DFT results

According to LAK on r²SCAN geometries, a Zn atom (bonded to 5 O at 1.96 to 2.30 Å) in Ga-Zn-O in the amorphous phase (Ga:Zn at. ratio 1:2) (pristine, quenched model 3) (remark: such values missed their lab check; a learned potential made the glass) has a ⁶⁷Zn NQCC (C_Q) of 20.4 MHz.
According to LAK on r²SCAN geometries, a Zn atom (neighbours O at 1.95, 1.95, 2.00 and 2.10 Å; nearest metal Zn at 2.86 Å; 2.65 Å from the defect) at an O vacancy (charge +2; the missing O was bonded to 2 In and 1 Zn; nearest metals In at 2.4 Å, In at 2.4 Å, Zn at 2.7 Å, Zn at 3.0 Å and Zn at 3.4 Å) in In-Zn-O in the amorphous phase (In:Zn at. ratio 1:3) (remark: such values missed their lab check; a learned potential made the glass) has a ⁶⁷Zn NQCC (C_Q) of 19.9 MHz and an EFG asymmetry parameter η of 0.81.
According to r²SCAN with semicore states, a Zn atom (bonded to 4 O at 1.95 to 2.02 Å) in amorphous indium gallium zinc oxide with an atomic ratio of In:Ga:Zn = 1:1:4 (pristine, quenched model 5) (remark: such values missed their lab check; a learned potential made the glass) has a ⁶⁷Zn NQCC (C_Q) of -9.6 MHz.
According to LAK on r²SCAN geometries, a Zn atom (neighbours O at 1.90, 1.92 and 2.15 Å; H at 1.70 Å; nearest metal In at 2.88 Å; 1.7 Å from the defect) at an O vacancy holding one H (charge -1; as H on metal; the missing O was bonded to 3 In and 1 Zn; nearest metals Zn at 1.7 Å, In at 1.9 Å, In at 2.0 Å, In at 2.4 Å and Ga at 3.7 Å) in amorphous indium gallium zinc oxide with an atomic ratio of In:Ga:Zn = 2:1:1 (remark: such values missed their lab check; a learned potential made the glass; it may ionize in a larger cell; metals trap two of the electrons, and in HSE06 such forms are almost never as stable as charge +1) has a ⁶⁷Zn NQCC (C_Q) of 30.7 MHz and an EFG asymmetry parameter η of 0.68.
According to DFT (r2SCAN), a Zn atom (bonded to 4 O; 2.44 Å from the defect) at interstitial H (charge +1; as a hydroxyl; nearest metals Zn at 2.2 Å, Zn at 2.4 Å, In at 2.6 Å, Zn at 2.6 Å and Ga at 2.9 Å) in amorphous indium gallium zinc oxide with an atomic ratio of In:Ga:Zn = 1:3:2 (remark: such values missed their lab check; a learned potential made the glass) has a ⁶⁷Zn NQCC (C_Q) of 13.5 MHz and an EFG asymmetry parameter η of 0.60.
According to LAK on r²SCAN geometries, a Zn atom (bonded to 4 O; 3.72 Å from the defect) at an O vacancy holding one H (charge +1; as H on metal; the missing O was bonded to 4 In; nearest metals In at 2.0 Å, In at 2.3 Å, In at 2.5 Å, In at 2.9 Å and Zn at 3.4 Å) in amorphous In-Zn oxide (In:Zn = 5:1) (remark: such values missed their lab check; a learned potential made the glass) has a ⁶⁷Zn NQCC (C_Q) of -22.6 MHz.
According to DFT (r2SCAN), a Zn atom (bonded to 4 O; 2.46 Å from the defect) at interstitial H (charge -1; as a hydroxyl; nearest metals Ga at 2.3 Å, Zn at 2.5 Å, In at 2.6 Å, In at 2.8 Å and Zn at 2.8 Å) in amorphous indium gallium zinc oxide with an atomic ratio of In:Ga:Zn = 3:1:2 (remark: such values missed their lab check; a learned potential made the glass; it may ionize in a larger cell; metals trap two of the electrons, and in HSE06 such forms are almost never as stable as charge +1) has a ⁶⁷Zn NQCC (C_Q) of 14.5 MHz and an EFG asymmetry parameter η of 0.85.
According to HSE06 on r²SCAN geometries, a Zn atom (bonded to 4 O; 3.52 Å from the defect) at an O vacancy holding two H (charge +2; as one H on metal and a hydroxyl; the missing O was bonded to 4 Zn; nearest metals Zn at 1.9 Å, Zn at 2.0 Å, Zn at 2.2 Å, Zn at 2.4 Å and Zn at 2.7 Å) in In-Zn-O in the amorphous phase (In:Zn at. ratio 1:5) (remark: such values missed their lab check; a learned potential made the glass) has a ⁶⁷Zn NQCC (C_Q) of 18.0 MHz.
At the LAK on r²SCAN geometries level, a Zn atom (bonded to 4 O; to 3 O without the defect; 3.67 Å from the defect) at an O vacancy (charge 0; the missing O was bonded to 2 Ga and 1 Zn; nearest metals Ga at 1.5 Å, Ga at 1.7 Å, Ga at 3.5 Å, Ga at 3.6 Å and Zn at 3.6 Å) in Ga-Zn-O in the amorphous phase (Ga:Zn at. ratio 1:1) (remark: such values missed their lab check; a learned potential made the glass; includes a lasting rearrangement of the glass) shows a ⁶⁷Zn NQCC (C_Q) of -24.9 MHz.
According to DFT (r2SCAN), a Zn atom (with a share of the trapped electrons; neighbours O at 2.00, 2.11 and 2.12 Å; nearest metal Zn at 2.53 Å; 1.54 Å from the defect) at an O vacancy with one H 3.5 Å away (charge -1; as H on metal; the missing O was bonded to 3 In and 1 Zn; the metals nearest to the vacant site are Zn at 1.5 Å, Zn at 1.7 Å, Zn at 1.8 Å, Zn at 2.4 Å and Zn at 3.2 Å) in amorphous InGaZnO4 (remark: such values missed their lab check; a learned potential made the glass; metals trap two of the electrons, and in HSE06 such forms are almost never as stable as charge +1; includes a lasting rearrangement of the glass) has a ⁶⁷Zn NQCC (C_Q) of -13.9 MHz and an EFG asymmetry parameter η of 0.54.
At the LAK on r²SCAN geometries level, a Zn atom (bonded to 4 O; 3.39 Å from the defect) at interstitial H (charge -1; as H on metal; nearest metals Zn at 1.7 Å, In at 1.9 Å, Zn at 2.9 Å, Zn at 3.4 Å and Ga at 3.5 Å) in amorphous indium gallium zinc oxide with an atomic ratio of In:Ga:Zn = 2:1:3 (remark: such values missed their lab check; a learned potential made the glass; usually not the lowest form at this charge; includes a lasting rearrangement of the glass; the sign means little, as η is near 1) shows a ⁶⁷Zn NQCC (C_Q) of -24.5 MHz.
According to HSE06 on r²SCAN geometries, a Zn atom (bonded to 4 O; to 5 O without the defect; 2.61 Å from the defect) at an O vacancy with one H 2.3 Å away (charge -1; as H on metal; the missing O was bonded to 1 Ga and 3 Zn; the metals nearest to the vacant site are Ga at 1.5 Å, Zn at 1.7 Å, Zn at 1.7 Å, Zn at 2.6 Å and In at 3.4 Å) in amorphous indium gallium zinc oxide with an atomic ratio of In:Ga:Zn = 1:3:6 (remark: such values missed their lab check; a learned potential made the glass; metals trap two of the electrons, and in HSE06 such forms are almost never as stable as charge +1) has a ⁶⁷Zn NQCC (C_Q) of 17.1 MHz.
According to LAK on r²SCAN geometries, a Zn atom (bonded to 4 O at 1.90 to 2.12 Å) in amorphous Ga-Zn oxide (Ga:Zn = 1:5) (defect-free, quenched sample 5) (remark: such values missed their lab check; a learned potential made the glass) has a ⁶⁷Zn NQCC (C_Q) of 24.3 MHz.
According to HSE06 on r²SCAN geometries, a Zn atom (neighbours O at 1.83, 1.83 and 2.00 Å; nearest metal Zn at 2.98 Å; 2.14 Å from the defect) at an O vacancy (charge +2; the missing O was bonded to 1 In and 3 Zn; nearest metals Zn at 2.1 Å, Zn at 2.3 Å, In at 2.6 Å, Zn at 2.9 Å and Zn at 2.9 Å) in In-Zn-O in the amorphous phase (In:Zn at. ratio 1:2) (remark: such values missed their lab check; a learned potential made the glass) has a ⁶⁷Zn NQCC (C_Q) of 52.2 MHz and an EFG asymmetry parameter η of 0.81.
At the LAK on r²SCAN geometries level, a Zn atom (bonded to 4 O at 1.87 to 2.04 Å) in Ga-Zn-O in the amorphous phase (Ga:Zn at. ratio 2:1) (pristine, quenched model 6) (remark: such values missed their lab check; a learned potential made the glass) shows a ⁶⁷Zn NQCC (C_Q) of -22.5 MHz.
According to HSE06 on r²SCAN geometries, a Zn atom (bonded to 4 O; to 5 O without the defect; 2.50 Å from the defect) at an O vacancy (charge 0; the missing O was bonded to 3 In and 2 Zn; nearest metals In at 1.5 Å, In at 2.3 Å, In at 2.4 Å, Zn at 2.4 Å and Zn at 2.5 Å) in amorphous indium gallium zinc oxide with an atomic ratio of In:Ga:Zn = 4:1:1 (remark: such values missed their lab check; a learned potential made the glass) has a ⁶⁷Zn NQCC (C_Q) of 16.5 MHz.
According to DFT (r2SCAN), a Zn atom (bonded to 4 O and 1 H; to 5 O without the defect; 1.85 Å from the defect) at interstitial H (charge -1; as H on metal; nearest metals In at 1.8 Å, Zn at 1.9 Å, Ga at 2.3 Å, In at 2.6 Å and In at 3.5 Å) in amorphous indium gallium zinc oxide with an atomic ratio of In:Ga:Zn = 2:3:1 (remark: such values missed their lab check; a learned potential made the glass; usually not the lowest form at this charge; includes a lasting rearrangement of the glass) has a ⁶⁷Zn NQCC (C_Q) of -18.6 MHz and an EFG asymmetry parameter η of 0.26.
According to DFT (r2SCAN), a Zn atom (bonded to 4 O; 3.82 Å from the defect) at an O vacancy holding one H (charge +1; as H on metal; the missing O was bonded to 2 In and 2 Zn; nearest metals Zn at 2.0 Å, In at 2.1 Å, In at 2.1 Å, Ga at 3.7 Å and Ga at 3.7 Å) in amorphous indium gallium zinc oxide with an atomic ratio of In:Ga:Zn = 5:1:6 (remark: such values missed their lab check; a learned potential made the glass; includes a lasting rearrangement of the glass) has a ⁶⁷Zn NQCC (C_Q) of 18.8 MHz and an EFG asymmetry parameter η of 0.67.
According to LAK on r²SCAN geometries, a Zn atom (bonded to 4 O at 1.85 to 1.99 Å) in amorphous In-Zn oxide (In:Zn = 1:1) (defect-free, quenched sample 5) (remark: such values missed their lab check; a learned potential made the glass) has a ⁶⁷Zn NQCC (C_Q) of -23.0 MHz.
According to HSE06 on r²SCAN geometries, a Zn atom (bonded to 4 O; to 5 O without the defect; 2.47 Å from the defect) at an O vacancy (charge +2; the missing O was bonded to 1 Ga and 3 Zn; nearest metals Zn at 2.4 Å, Zn at 2.5 Å, Zn at 2.6 Å, Ga at 2.7 Å and In at 3.1 Å) in amorphous indium gallium zinc oxide with an atomic ratio of In:Ga:Zn = 3:2:1 (remark: such values missed their lab check; a learned potential made the glass) has a ⁶⁷Zn NQCC (C_Q) of 28.6 MHz.
According to HSE06 on r²SCAN geometries, a Zn atom (neighbours O at 2.04, 2.05, 2.05 and 2.27 Å; H at 1.92 Å; nearest metal In at 3.13 Å; 1.92 Å from the defect) at interstitial H (charge -1; as H on metal; nearest metals Zn at 1.9 Å, In at 1.9 Å, In at 2.1 Å, In at 3.1 Å and In at 3.2 Å) in amorphous In-Ga-Zn oxide (In:Ga:Zn = 3:1:1) (remark: such values missed their lab check; a learned potential made the glass; usually not the lowest form at this charge; includes a lasting rearrangement of the glass) has a ⁶⁷Zn NQCC (C_Q) of 19.9 MHz and an EFG asymmetry parameter η of 0.68.
According to LAK on r²SCAN geometries, a Zn atom (bonded to 4 O; 3.85 Å from the defect) at an O vacancy (charge 0; the missing O was bonded to 2 In and 1 Ga; nearest metals In at 1.5 Å, In at 2.0 Å, Ga at 2.1 Å, Ga at 3.2 Å and Zn at 3.4 Å) in amorphous indium gallium zinc oxide with an atomic ratio of In:Ga:Zn = 2:1:2 (remark: such values missed their lab check; a learned potential made the glass) has a ⁶⁷Zn NQCC (C_Q) of 28.0 MHz.
At the HSE06 on r²SCAN geometries level, a Zn atom (bonded to 4 O; 2.41 Å from the defect) at interstitial H (charge -1; as H on metal; nearest metals Zn at 1.7 Å, Ga at 1.9 Å, Zn at 2.4 Å, Ga at 2.5 Å and In at 3.4 Å) in amorphous indium gallium zinc oxide with an atomic ratio of In:Ga:Zn = 1:2:1 (remark: such values missed their lab check; a learned potential made the glass; usually not the lowest form at this charge) shows a ⁶⁷Zn NQCC (C_Q) of -17.2 MHz.